We ran rev-vdW-DF2//r²SCAN+rVV10 on Mo(C6H6)2 adsorbed on amorphous Al2O3 film surface with an areal OH density of 7.2/nm² (1.11 nm² of surface per supercell) (remark: not checked against measurements; a structure isn't fully relaxed; one patch of a glass that a learned potential made; the slab has a lower form) and found that its non-dissociative adsorption energy (negative if bound) is -0.80 eV.
We ran transition-state theory on rev-vdW-DF2//r²SCAN+rVV10 on the reaction O-H* + HfCl4 → O-HfCl3* + HCl on hydroxylated hexagonal La2O3(0001), with 10.0 OH per nm² (1.20 nm² cell, gas at 10 Pa) (remark: this method missed its lab check on sticking probabilities; a higher saddle may lie on the way; includes a rearrangement of the surface; other bonds change too; the saddle may be that of another motion; the slab has a lower form; the surface has many forms, and lower ones may exist; with estimated vibrations) and found that its log10 of the net turnover frequency in s⁻¹ at 150 °C, neglecting competing reactions is -2.3, its log10 of the net turnover frequency in s⁻¹ at 250 °C, neglecting competing reactions is 0.6, its log10 of the net turnover frequency in s⁻¹ at 350 °C, neglecting competing reactions is 2.6 and its log10 of the net turnover frequency in s⁻¹ at 450 °C, neglecting competing reactions is 3.7.